Calculated properties

compound, symmetry, case, theory, remark, net magnetization [μ_B/atom]
ZrScTi2V2Ru2, P-4m2, -, MS-PBEl, -, 0.00
MnW₅, "Cmmm, No. 65", FM state, DFT-r2SCAN, -, 0.34
NiGaF₆, "R3̄, No. 148", AFM stacking of FM (101̄1) layers, DFT-PBEsol, -, 0.00
BaOsF6, R-3m, at 10 GPa, rMS-RPBEl, -, 0.25
NbFe4Rh, F-43m, spins up-up-down-down, WC, -, 0.00
BaVNiP₂, "I4̄m2, No. 119", under biaxial strain of -1% in the (001) plane, SCAN, -, 0.22
B2 FeAl, -, -, DFT-r2SCAN, -, 0.40
Y₂Co₆Al₃B, "P6̄m2, No. 187", -, DFT (LDA), doubtful, 0.00
Mn₂FePtNi₈, "Cm, No. 8", under biaxial strain of -1.6% in the (100) plane, DFT-HSE06, -, 1.42
RuNb2Cr2N5, Imm2, -, TASK, -, 0.54
Nb6Cu7, R-3m, on the lattice of Nb6Pt7, optB88-vdW, -, 0.11
MnPtCu₂, "P4/mmm, No. 123", under 10 GPa, DFT-r2SCAN, -, 1.16
V₅MnFe₄, "P4/mmm, No. 123", under biaxial strain of -1.5% in the (001) plane, DFT-r2SCAN, doubtful, 0.33
MnS₂, "P3̄m1, No. 164", under biaxial strain of +1.2% in the (0001) plane, rev-vdW-DF2, -, 0.95
PbCoS₂, "P4/nmm, No. 129", -, DFT-PBEsol, -, 0.04
Sc₂Fe₂CoAl, "C2/m, No. 12", "(100) plane strained biaxially by +2%, remaining dimensions unchanged", DFT-PBEsol, -, 0.57